First-principles data

We ran r2SCAN on Li3NbO4 in I-43m and found that its Li RMS displacement per axis at 0 K is 0.087 Å, its Nb RMS displacement per axis at 0 K is 0.033 Å and its O RMS displacement per axis at 0 K is 0.055 Å.

We ran r2SCAN+rVV10 on Zn2SnSe4 in I-42m (for T = 300 K) and found that its a-axis lattice thermal conductivity of a single 100 nm grain is 2.7 W/(m K), its grain-interior phonon thermal conductivity parallel to b at 100 nm grain size is 2.7 W/(m K) and its intragrain lattice thermal conductivity along c for a grain size of 100 nm is 3.9 W/(m K).

We ran r2SCAN+rVV10 on CdSnAsP in I212121 (for T = 600 K) and found that its 50% quantile of the κL-weighted phonon frequency distribution is 31 1/cm and its 90% quantile of the κL-weighted phonon frequency distribution is 77 1/cm.

When TiSnO4 in I-4m2 (for T = 300 K) is calculated with r2SCAN, the median free path ℓ of the phonons that carry heat is 20 nm, the median group velocity of heat-carrying phonons is 3.3 km s⁻¹ and the τ_median of heat-conducting phonons is 5.1 ps.

When Cu2InGaTe2Se2 in C2 is calculated with r2SCAN+rVV10 (remark: without LO-TO splitting), the top zone-centre optical mode is 216 1/cm.

When electrons in the conduction band of Bi2Te2Se in P21/m is calculated with r2SCAN+SOC (remark: The undoped crystal's own electrons and holes change the coefficient by 10 μV/K or more up to 10¹⁹ per cm³ at 300 K, up to 10²⁰ at 600 K and up to 10²⁰ at 900 K, and the second set's often at heavier doping and lower temperature too. Those values hang on the gap, and on giving electrons and holes the same relaxation time. r2SCAN usually makes a gap too narrow. HSE06 gives these bands a gap of 0.17 eV), the maximum S²σ/τ at room temperature is 25 ×10¹⁰ W/(m K² s), the maximum S²σ/τ at 600 K is 46 ×10¹⁰ W/(m K² s) and the maximum S²σ/τ at 900 K is 56 ×10¹⁰ W/(m K² s).

When Cd2Ge2AsP3 in C2 is calculated with r2SCAN, the fixed-lattice dE_VBM/dT at room temperature is 0.06 meV/K, the zero-point renormalization of the valence band maximum at fixed lattice parameters is 15 meV and the phonon-induced shift of the valence band top at room temperature in a fixed cell is 25 meV.

When p-type carriers in ZnAlON in Pca21 is calculated with r2SCAN+SOC, the Seebeck coefficient α for a doping density of 1e+18/cm³ at 900 K is 786 μV/K, the Seebeck coefficient α for a doping density of 1e+19/cm³ at 900 K is 588 μV/K, the Seebeck coefficient α for a doping density of 1e+20/cm³ at 900 K is 390 μV/K and the Seebeck coefficient α for a doping density of 1e+21/cm³ at 900 K is 192 μV/K.

When Hg2CdTe2S in Cmc21 is calculated with r2SCAN+SOC (remark: The undoped crystal's own electrons and holes change the coefficient by 10 μV/K or more up to 10¹⁸ per cm³ at 300 K, up to 10¹⁹ at 600 K and up to 10²⁰ at 900 K, and the second set's often at heavier doping and lower temperature too. Those values, of which some even have their sign reversed, hang on the gap, and on giving electrons and holes the same relaxation time. r2SCAN usually makes a gap too narrow. HSE06 gives these bands a gap of 0.47 eV), the thermoelectric power of the undoped crystal parallel to the c axis at room temperature is -159 μV/K, the thermoelectric power of the undoped crystal parallel to the c axis at 600 K is -118 μV/K and the thermoelectric power of the undoped crystal parallel to the c axis at 900 K is -103 μV/K.

When electrons in ZnSiP in C2/m is calculated with HSE06+SOC, the maximum PF/τ at room temperature with a Seebeck coefficient of at least 100 μV/K in magnitude is 4.3 ×10¹⁰ W/(m K² s) and the maximum PF/τ at 600 K with a Seebeck coefficient of at least 100 μV/K in magnitude is 48 ×10¹⁰ W/(m K² s).

We ran r2SCAN on Mg2NbN3 in C2/c and found that its nearest-neighbour Nb–N distance is 1.91 Å and its nearest-neighbour Mg–N distance is 2.10 Å.

When LiBaF3 in Pm-3m (at 300 K) is calculated with r2SCAN, the 50% quantile of the κL-weighted phonon frequency distribution is 83 1/cm and the 90% quantile of the κL-weighted phonon frequency distribution is 279 1/cm.